Simulation summary

transition-state theory on optB88-vdW//r2SCAN+rVV10 run on methylated amorphous SiO2 with 2.8 Si-CH3/nm² and 1.4 OH/nm² (model of SiOCH), reaction OH* + EtOH → OEt* + H2O (EtOH = ethanol), 1.45 nm² cell, gas at 10 Pa (remark: r2SCAN+rVV10 missed its lab check on sticking probabilities; one patch of a glass that a learned potential made; the slab may have a lower form; with estimated vibrations) finished: Arrhenius parameter Ea for the rate constant from the adsorbed state at 250 °C = 1.19 eV, decadic logarithm of the rate coefficient in s⁻¹ for reaction out of the adsorbed state at 250 °C = 0.2, log10 kr (reverse reaction, kr in s⁻¹) at 250 °C = 3.6, decadic logarithm of the reaction probability per incident molecule at 250 °C = -9.1
transition-state theory on HSE06-D3(BJ)//r2SCAN+rVV10 run on a-HfO2 (6.7 OH/nm²), reaction O-H* + HfCp(NMe2)3 → O-Hf(C5H5)(NMe2)2* + HNMe2 (HfCp(NMe2)3 = (cyclopentadienyl)tris(dimethylamido)hafnium) at a full inhibitor layer of 1,3-dimethylimidazol-2-ylidene (bound by IMe + H* → C5H9N2*; 0.8 per nm²), 1.19 nm² cell, gas at 10 Pa (remark: not checked against measurements; from a constrained structure, not a true saddle; one patch of a glass that a learned potential made; the rate leaves out the wait in a deeper state, so may be far too fast; the top may be a constrained point on the way into the layer; with estimated vibrations) finished: Arrhenius parameter Ea for the rate constant from the adsorbed state at 250 °C = 0.43 eV, decadic logarithm of the rate coefficient in s⁻¹ for reaction out of the adsorbed state at 250 °C = 8.9, log10 kr (reverse reaction, kr in s⁻¹) at 250 °C = -0.4, decadic logarithm of the reaction probability per incident molecule at 250 °C = -2.3
transition-state theory on r2SCAN+rVV10 run on amorphous Si3N4 with 4.3 NH2 and 4.3 NH per nm², reaction N-H* + Ta(NMe2)5 → N-Ta(NMe2)4* + HNMe2 (Ta(NMe2)5 = pentakis(dimethylamido)tantalum), 1.16 nm² cell, gas at 10 Pa (remark: this method missed its lab check on sticking probabilities; its edge-sharing tetrahedra may be unusually reactive; one patch of a glass that a learned potential made; the slab has a lower form) finished: Arrhenius parameter Ea for the rate constant from the adsorbed state at 250 °C = 0.57 eV, log10 of the attempt frequency for reaction from the adsorbed state in s⁻¹ at 250 °C = 11.7, decadic logarithm of the rate coefficient in s⁻¹ for reaction out of the adsorbed state at 250 °C = 6.2, log10 kr (reverse reaction, kr in s⁻¹) at 250 °C = 7.6, decadic logarithm of the reaction probability per incident molecule at 250 °C = -3.8
transition-state theory on rev-vdW-DF2//r2SCAN+rVV10 run on bare Mo(110) surface, reaction MoO2Cl2 → MoOCl2* + O* at a full inhibitor layer of methanethiol (bound by MeSH → CH3S* + ½ H2; 7.8 per nm²), 1.54 nm² cell, gas at 10 Pa (remark: not checked against measurements; from a constrained structure, not a true saddle; the adsorbed precursor is ionized, so this holds only at about one per cell; the top may be a constrained point on the way into the layer; with estimated vibrations) finished: Arrhenius parameter Ea for the rate constant from the adsorbed state at 400 °C = 0.92 eV, decadic logarithm of the rate coefficient in s⁻¹ for reaction out of the adsorbed state at 400 °C = 5.3, log10(r_fwd / s⁻¹) per site at 400 °C, reverse reaction neglected = -0.7
transition-state theory on r2SCAN+rVV10 run on bare TiN(100), reaction Hf(NMe2)4 → C8H23HfN4* + H* (by C-H scission, on the surface's metal atoms; Hf(NMe2)4 = tetrakis(dimethylamido)hafnium) at a full inhibitor layer of pyridine (bound by pyridine → C5H4N* + ½ H2; 4.5 per nm²), less one molecule per cell,, 1.78 nm² cell, gas at 10 Pa (remark: not checked against measurements; a higher saddle may lie on the way; its electronic state is in doubt; with estimated vibrations) finished: Arrhenius parameter Ea for the rate constant from the adsorbed state at 250 °C = 2.21 eV, log10 of the attempt frequency for reaction from the adsorbed state in s⁻¹ at 250 °C = 7.8, decadic logarithm of the rate coefficient in s⁻¹ for reaction out of the adsorbed state at 250 °C = -13.5
transition-state theory on rev-vdW-DF2//r2SCAN+rVV10 run on bare Ru(0001) surface, reaction Ru(PhEt)(Et-chd) → Ru(PhEt)* + Et-chd* (Ru(PhEt)(Et-chd) = (1-ethyl-1,4-cyclohexadiene)(ethylbenzene)ruthenium) at a full inhibitor layer of trimethoxy(propyl)silane (bound by Si(nPr)(OMe)3 → SiC6H15O3* + ½ H2; 1.9 per nm²), 1.57 nm² cell, gas at 10 Pa (remark: not checked against measurements; a higher saddle may lie on the way; from a constrained structure, not a true saddle; the inhibitors move aside, over an unknown barrier; with estimated vibrations) finished: Arrhenius parameter Ea for the rate constant from the adsorbed state at 250 °C = 2.92 eV, decadic logarithm of the rate coefficient in s⁻¹ for reaction out of the adsorbed state at 250 °C = -13.1, log10(r_fwd / s⁻¹) per site at 250 °C, reverse reaction neglected = -22.1
transition-state theory on HSE06-D3(BJ)//r2SCAN+rVV10 run on a-Al2O3 (7.2 OH/nm²), reaction O-H* + MoO2Cl2 → O-MoO2Cl* + HCl at a full inhibitor layer of hexafluoroacetylacetone (enol) (bound by Hhfac + OH* → C5HO2F6* + H2O; 2.7 per nm²), 1.11 nm² cell, gas at 10 Pa (remark: not checked against measurements; one patch of a glass that a learned potential made; the slab has a lower form; with estimated vibrations) finished: Arrhenius parameter Ea for the rate constant from the adsorbed state at 400 °C = 1.34 eV, decadic logarithm of the rate coefficient in s⁻¹ for reaction out of the adsorbed state at 400 °C = 1.6, log10 kr (reverse reaction, kr in s⁻¹) at 400 °C = 6.8, decadic logarithm of the reaction probability per incident molecule at 400 °C = -12.6
transition-state theory on rev-vdW-DF2//r2SCAN+rVV10 run on bare W(110), reaction Hf(OiPr)4 → C12H27HfO4* + H* (by C-H scission; Hf(OiPr)4 = tetraisopropoxohafnium) at a full inhibitor layer of bis(dimethylamino)dimethylsilane (bound by SiMe2(NMe2)2 → SiC4H12N* + C2H6N*; 1.3 per nm²), 1.48 nm² cell, gas at 10 Pa (remark: not checked against measurements; an unconfirmed saddle; the inhibitors move aside, over an unknown barrier; with estimated vibrations) finished: Arrhenius parameter Ea for the rate constant from the adsorbed state at 250 °C = 1.27 eV, decadic logarithm of the rate coefficient in s⁻¹ for reaction out of the adsorbed state at 250 °C = -2.6, log10 kr (reverse reaction, kr in s⁻¹) at 250 °C = 4.6, decadic logarithm of the reaction probability per incident molecule at 250 °C = -15.7
transition-state theory on rev-vdW-DF2//r2SCAN+rVV10 run on bare Cu(111) surface, reaction MoCl5 → MoCl4* + Cl* at a full inhibitor layer of acetylacetone (enol) (bound by Hacac → C5H7O2* + ½ H2; 2.7 per nm²), less one molecule per cell,, 1.48 nm² cell, gas at 10 Pa (remark: not checked against measurements; an unconfirmed saddle; with estimated vibrations) finished: Arrhenius parameter Ea for the rate constant from the adsorbed state at 400 °C = 0.36 eV, decadic logarithm of the rate coefficient in s⁻¹ for reaction out of the adsorbed state at 400 °C = 10.5, log10 kr (reverse reaction, kr in s⁻¹) at 400 °C = 10.4, log10(r_fwd / s⁻¹) per site at 400 °C, reverse reaction neglected = 4.1
transition-state theory on optB88-vdW//r2SCAN+rVV10 run on hydroxylated m-ZrO2(-111) slab carrying 4.5 bridging OH per nm², reaction Ru(tmm)(CO)3 → Ru(tmm)(CO)2* + CO (Ru(tmm)(CO)3 = tricarbonyl(trimethylenemethane)ruthenium) at a full inhibitor layer of (dimethylamino)trimethylsilane (bound by SiMe3(NMe2) + H* → SiC3H9* + C2H7N; 3.0 per nm²), 1.33 nm² cell, gas at 10 Pa (remark: not checked against measurements; from a constrained structure, not a true saddle; with estimated vibrations) finished: Arrhenius parameter Ea for the rate constant from the adsorbed state at 250 °C = 4.05 eV, decadic logarithm of the rate coefficient in s⁻¹ for reaction out of the adsorbed state at 250 °C = -26.1, decadic logarithm of the reaction probability per incident molecule at 250 °C = -39.1
transition-state theory on rev-vdW-DF2//r2SCAN+rVV10 run on a-Ta2O5 (4.7 OH/nm²), reaction C4H10O3P* + H2 → BuPO3H2 + H* at a full inhibitor layer of butylphosphonic acid (bound by BuPO3H2 + OH* → PC4H10O3* + H2O; 4.7 per nm²), 1.27 nm² cell, gas at 10 Pa (remark: r2SCAN+rVV10 missed its lab check on layers' densities and losses; one patch of a glass that a learned potential made; the reference surface relaxed to a lower form; the slab has a lower form) finished: Arrhenius parameter Ea for the rate constant from the adsorbed state at 250 °C = 0.81 eV, decadic logarithm of the rate coefficient in s⁻¹ for reaction out of the adsorbed state at 250 °C = 3.5, Arrhenius activation energy for desorption of the gaseous product at 250 °C = 1.77 eV, log10 k_des (k_des in s⁻¹) for the gaseous product at 250 °C = 4.4, decadic logarithm of the reaction probability per incident molecule at 250 °C = -18.2